Computed values

DFT-PBEsol run on Na (sodium) (P6_3/mmc) finished: C33 = 15.97 GPa, C44 = 2.26 GPa
PBE+D3(BJ) run on Bi2O2Se (I4/mmm) finished: C33 = 124.2 GPa, C44 = 19.58 GPa, Poisson's ratio from the Hill-averaged bulk and shear moduli = 0.315, longitudinal acoustic velocity (polycrystalline average) = 3.728 km/s, transverse elastic wave velocity in the polycrystal = 1.937 km/s, elastic Debye temperature θ_D = 242.8 K; vs lab value: Poisson's ratio 0.36, longitudinal speed of sound 3541 m/s, transverse speed of sound 1637 m/s
r2SCAN+rVV10 run on SnO (stannous oxide) (P4/nmm), using the PbO cell parameters finished: C33 = 12.16 GPa, C44 = 18.28 GPa, Poisson's ratio from the Hill-averaged bulk and shear moduli = 0.113
DFT-PBE run on lonsdaleite (carbon) (P6_3/mmc) finished: C33 = 1288 GPa, C44 = 458.6 GPa, Poisson's ratio from the Hill-averaged bulk and shear moduli = 0.069, Vickers hardness predicted by an empirical model = 79.05 GPa, longitudinal acoustic velocity (polycrystalline average) = 18.00 km/s, transverse elastic wave velocity in the polycrystal = 12.24 km/s; vs lab value: C (cubic, Fd-3m): transverse speed of sound 12.31 km/s (298 K, quasi-isotropic); C (diamond, Fd-3m): Poisson's ratio 0.07 (CVD), Vickers hardness 10000 kgf/mm², longitudinal speed of sound 18200 m/s (natural diamond)
DFT-PBE run on ScAlN2 (R-3m) finished: C33 = 492.6 GPa, C44 = 131.8 GPa, Poisson's ratio from the Hill-averaged bulk and shear moduli = 0.226, longitudinal acoustic velocity (polycrystalline average) = 10.01 km/s, transverse elastic wave velocity in the polycrystal = 5.955 km/s, elastic Debye temperature θ_D = 911.1 K
PBE+D3(BJ) run on Janus SnSSe (P3m1) finished: C33 = 31.15 GPa, C44 = 10.96 GPa
DFT-PBEsol run on WC-type niobium mononitride finished: C33 = 809.8 GPa, C44 = 233.5 GPa
PBE+D3(BJ) run on HgTe (mercuric telluride) (P3_221) finished: C33 = 51.90 GPa, C44 = 19.78 GPa, Poisson's ratio from the Hill-averaged bulk and shear moduli = 0.281; vs lab value: HgTe (F-43m): Poisson's ratio 0.35 (290 K, Hill average from single-crystal stiffnesses)
DFT-PBE run on ScTaC2 (R-3m) finished: C33 = 448.9 GPa, C44 = 179.3 GPa
DFT-PBE run on SnSi7 (P-4m2), using the GeSi7 cell parameters finished: C33 = 153.6 GPa, C44 = 64.25 GPa, Poisson's ratio from the Hill-averaged bulk and shear moduli = 0.275, longitudinal acoustic velocity (polycrystalline average) = 7.452 km/s, transverse elastic wave velocity in the polycrystal = 4.154 km/s, elastic Debye temperature θ_D = 500.8 K
DFT (r2SCAN) run on CdS (cadmium sulphide) (P6_3mc), using the CdSe cell parameters finished: C33 = 64.72 GPa, C44 = 17.22 GPa, Poisson's ratio from the Hill-averaged bulk and shear moduli = 0.253, longitudinal acoustic velocity (polycrystalline average) = 3.744 km/s, transverse elastic wave velocity in the polycrystal = 2.154 km/s, elastic Debye temperature θ_D = 231.8 K; vs lab value: unstrained CdS (P63mc): Poisson's ratio 0.38; unstrained CdS (hexagonal, P63mc): C33 93.61 GPa (single crystal, 298 K), C44 14.87 GPa (single crystal, 298 K), Debye temperature 215 K; unstrained CdS (hexagonal, class 6mm, P63mc): transverse speed of sound 1800 m/s (piezoelectrically stiffened shear mode v4D); unstrained CdS (wurtzite, P63mc): longitudinal speed of sound 4.24 km/s
DFT-PBEsol run on NbP (niobium phosphide) (P6_3/mmc) finished: C33 = 404.1 GPa, C44 = 225.3 GPa, Poisson's ratio from the Hill-averaged bulk and shear moduli = 0.257, longitudinal acoustic velocity (polycrystalline average) = 7.294 km/s, transverse elastic wave velocity in the polycrystal = 4.173 km/s, elastic Debye temperature θ_D = 553.5 K
DFT (r2SCAN) run on HgCd3S3Se (P3m1) finished: C33 = 90.26 GPa, C44 = 13.65 GPa, Poisson's ratio from the Hill-averaged bulk and shear moduli = 0.374, longitudinal acoustic velocity (polycrystalline average) = 3.781 km/s, transverse elastic wave velocity in the polycrystal = 1.694 km/s, elastic Debye temperature θ_D = 190.9 K
DFT-PBEsol run on BaPbSn2O6 (P4/mmm) finished: C33 = 287.6 GPa, C44 = 84.93 GPa
GFN1-xTB (tight binding) run on WNbS2Se2 (P3m1) (remark: doubtful: it relaxed to a cell whose proportions differ from the given one's by over 8%) finished: C33 = 108.5 GPa, C44 = 4.56 GPa, Poisson's ratio from the Hill-averaged bulk and shear moduli = 0.328
r2SCAN+rVV10 run on Cd2AsI (P3m1) finished: C33 = 38.57 GPa, C44 = 3.20 GPa, Poisson's ratio from the Hill-averaged bulk and shear moduli = 0.368